Simulation summary

transition-state theory on r2SCAN+rVV10 gives the reaction HfCp(NMe2)3 → Hf(C5H5)(NMe2)2* + NMe2* (HfCp(NMe2)3 = (cyclopentadienyl)tris(dimethylamido)hafnium) at a full inhibitor layer of butanal (bound by butanal → C4H7O* + ½ H2; 4.0 per nm²) on bare tungsten(110) (1.48 nm² slab cell, gas phase at 10 Pa) (remark: not checked against measurements; from a constrained structure, not a true saddle; the final products' energy is unknown; the inhibitors move aside, over an unknown barrier; with estimated vibrations) a log10 of the net rate per site in s⁻¹ at 150 °C, for this reaction in the absence of competing ones of -43.0, a log10 of the net rate per site in s⁻¹ at 250 °C, for this reaction in the absence of competing ones of -36.2 and a log10 of the net rate per site in s⁻¹ at 350 °C, for this reaction in the absence of competing ones of -31.5.

transition-state theory on rev-vdW-DF2//r2SCAN+rVV10 predicts that the reaction [C6H5S]* + Ru(EtCp)2 → EtCp* + [C6H5S]Ru(EtCp) (Ru(EtCp)2 = bis(ethylcyclopentadienyl)ruthenium) at a full inhibitor layer of benzenethiol (bound by PhSH → C6H5S* + ½ H2; 2.8 per nm²), less one molecule per cell, on clean TiN(100) surface (1.78 nm² slab cell, gas phase at 10 Pa) (remark: not checked against measurements; a lower path may exist; from a constrained structure, not a true saddle; its electronic state is in doubt; with estimated vibrations) has a log10 of the net rate per site in s⁻¹ at 150 °C, for this reaction in the absence of competing ones of -30.6, a log10 of the net rate per site in s⁻¹ at 250 °C, for this reaction in the absence of competing ones of -24.2 and a log10 of the net rate per site in s⁻¹ at 350 °C, for this reaction in the absence of competing ones of -19.8.

transition-state theory on optB88-vdW//r2SCAN+rVV10 predicts that the reaction N-H* + Ru(tmm)(CO)3 → N-Ru(CO)3(tmm·H)* (Ru(tmm)(CO)3 = tricarbonyl(trimethylenemethane)ruthenium) at a full inhibitor layer of butyltrihydroxysilane (bound by Si(nBu)(OH)3 + NH2* → SiC4H11O3* + NH3; 3.4 per nm²), less one molecule per cell, on amorphous Si3N4 with 4.3×10¹⁴ cm⁻² NH2 and 4.3×10¹⁴ cm⁻² NH (1.16 nm² slab cell, gas phase at 10 Pa) (remark: not checked against measurements; its edge-sharing tetrahedra may be unusually reactive; one patch of a glass that a learned potential made; the product can fall back, so it assumes a further step that takes 1 s; the reference layer relaxed to a lower form; the slab has a lower form; with estimated vibrations) has a log10 of the net rate per site in s⁻¹ at 150 °C, for this reaction in the absence of competing ones of -19.7, a log10 of the net rate per site in s⁻¹ at 250 °C, for this reaction in the absence of competing ones of -18.5 and a log10 of the net rate per site in s⁻¹ at 350 °C, for this reaction in the absence of competing ones of -17.7.

transition-state theory on optB88-vdW//r2SCAN+rVV10 predicts that the reaction O-[C3H9Si]* + MoCl5 → O-MoCl4* + [C3H9Si]Cl at a full inhibitor layer of (dimethylamino)trimethylsilane (bound by SiMe3(NMe2) + H* → SiC3H9* + C2H7N; 2.5 per nm²) on a-HfO2 slab with 6.7 surface OH per nm² (1.19 nm² slab cell, gas phase at 10 Pa) (remark: not checked against measurements; an unconfirmed saddle; one patch of a glass that a learned potential made; other bonds change too; with estimated vibrations) has a log10 of the net rate per site in s⁻¹ at 250 °C, for this reaction in the absence of competing ones of -8.7, a log10 of the net rate per site in s⁻¹ at 400 °C, for this reaction in the absence of competing ones of -7.2 and a log10 of the net rate per site in s⁻¹ at 550 °C, for this reaction in the absence of competing ones of -6.3.

transition-state theory on optB88-vdW//r2SCAN+rVV10 gives the reaction O-H* + MoF6 → O-MoF5* + HF at a full inhibitor layer of (dimethylamino)trimethylsilane (bound by SiMe3(NMe2) + H* → SiC3H9* + C2H7N; 2.8 per nm²) on a-SiO2 slab with 4.1 surface OH per nm² (1.45 nm² slab cell, gas phase at 10 Pa) (remark: not checked against measurements; one patch of a glass that a learned potential made; the slab has a lower form; with estimated vibrations) a log10 of the net rate per site in s⁻¹ at 250 °C, for this reaction in the absence of competing ones of -14.4, a log10 of the net rate per site in s⁻¹ at 400 °C, for this reaction in the absence of competing ones of -11.0 and a log10 of the net rate per site in s⁻¹ at 550 °C, for this reaction in the absence of competing ones of -8.8.

transition-state theory on r2SCAN+rVV10 gives the reaction O-H* + MoCl5 → O-MoCl4* + HCl at a full inhibitor layer of 1,2,4-triazole (bound by triazole + OH* → C2H2N3* + H2O; 2.7 per nm²), less one molecule per cell, on a-Al2O3 slab with 7.2 surface OH per nm² (1.11 nm² slab cell, gas phase at 10 Pa) (remark: not checked against measurements; one patch of a glass that a learned potential made; the slab has a lower form; with estimated vibrations) a log10 of the net rate per site in s⁻¹ at 250 °C, for this reaction in the absence of competing ones of 4.1, a log10 of the net rate per site in s⁻¹ at 400 °C, for this reaction in the absence of competing ones of 4.1 and a log10 of the net rate per site in s⁻¹ at 550 °C, for this reaction in the absence of competing ones of 4.0.

transition-state theory on r2SCAN+rVV10 gives the reaction Ru(tmm)(CO)3 → Ru(tmm)(CO)2* + CO* (Ru(tmm)(CO)3 = tricarbonyl(trimethylenemethane)ruthenium) at a full inhibitor layer of pyridine (bound by pyridine → C5H4N* + ½ H2; 4.7 per nm²) on bare copper(111) (1.48 nm² slab cell, gas phase at 10 Pa) (remark: not checked against measurements; a higher saddle may lie on the way; a surface atom is drawn up, over an unknown barrier; an unconfirmed saddle; the product can fall back, so it assumes a further step that takes 1 s; with estimated vibrations) a log10 of the net rate per site in s⁻¹ at 150 °C, for this reaction in the absence of competing ones of -34.4, a log10 of the net rate per site in s⁻¹ at 250 °C, for this reaction in the absence of competing ones of -30.3 and a log10 of the net rate per site in s⁻¹ at 350 °C, for this reaction in the absence of competing ones of -27.6.

transition-state theory on r2SCAN+rVV10 gives the reaction HfI4 → HfI3* + I* at a full inhibitor layer of trimethoxy(propyl)silane (bound by Si(nPr)(OMe)3 → SiC6H15O3* + ½ H2; 1.9 per nm²), less one molecule per cell, on bare ruthenium(0001) (1.57 nm² slab cell, gas phase at 10 Pa) (remark: not checked against measurements; an unconfirmed saddle; the product can fall back, so it assumes a further step that takes 1 s; with estimated vibrations) a log10 of the net rate per site in s⁻¹ at 150 °C, for this reaction in the absence of competing ones of -1.0, a log10 of the net rate per site in s⁻¹ at 250 °C, for this reaction in the absence of competing ones of -0.7 and a log10 of the net rate per site in s⁻¹ at 350 °C, for this reaction in the absence of competing ones of -0.5.

transition-state theory on r2SCAN+rVV10 predicts that the reaction Hf(NMe2)4 → C8H23HfN4* + H* (by C-H scission; Hf(NMe2)4 = tetrakis(dimethylamido)hafnium) at a full inhibitor layer of butylphosphonic acid (bound by BuPO3H2 → PC4H10O3* + ½ H2; 5.9 per nm²), less one molecule per cell, on bare Mo(110) (1.54 nm² cell, gas at 10 Pa) (remark: not checked against measurements; a structure isn't fully relaxed; from a constrained structure, not a true saddle; the final products' energy is unknown; the inhibitors move aside, over an unknown barrier; the reference layer relaxed to a lower form; with estimated vibrations) has a log10 of the net rate per site in s⁻¹ at 150 °C, for this reaction in the absence of competing ones of -81.3, a log10 of the net rate per site in s⁻¹ at 250 °C, for this reaction in the absence of competing ones of -67.0 and a log10 of the net rate per site in s⁻¹ at 350 °C, for this reaction in the absence of competing ones of -57.2.

transition-state theory on rev-vdW-DF2//r2SCAN+rVV10 gives the reaction BuSH → SBu* + H* (by S-H scission; BuSH = butanethiol) on bare Si-Co-Si-terminated CoSi2(111) surface (1.10 nm² slab cell, gas phase at 10 Pa) (remark: this method missed its lab check on sticking probabilities; assumes that the H is carried off) a log10 of the net rate per site in s⁻¹ at 150 °C, for this reaction in the absence of competing ones of 4.4, a log10 of the net rate per site in s⁻¹ at 250 °C, for this reaction in the absence of competing ones of 4.4, a log10 of the net rate per site in s⁻¹ at 350 °C, for this reaction in the absence of competing ones of 4.3 and a log10 of the net rate per site in s⁻¹ at 450 °C, for this reaction in the absence of competing ones of 4.1.